optB88-vdW run on orthorhombic Ca2RhO4 (Cmce) finished: density of states within about 0.4 eV of the Fermi energy = 0.539 states/eV per atom, spin polarization near the Fermi level = -20.87 %, highest spin moment of any atom = 0.474 Bohr magnetons
HSE06 hybrid DFT run on tetragonal BaSrHfZrO6 (P4_2/m), lattice fixed to that of BaSrZrTiO6 finished: computed minimum direct band gap = 5.515 eV
r2SCAN meta-GGA run on trigonal Hg2SbI (P3m1) finished: density of states within about 0.2 eV of the Fermi energy = 0.343 states/eV per atom, mean carrier speed at the Fermi energy = 7.312 10⁵ m/s
DFT (PBE) run on rhombohedral WTi2V2C5 (R3m), +1.6% isotropic strain within the (0001) plane finished: density of states within about 0.2 eV of the Fermi energy = 0.361 states/eV per atom, E_strained − E_unstrained = 9.001 meV per atom, half-trace of the in-plane stress tensor (compression negative) = 9.100 GPa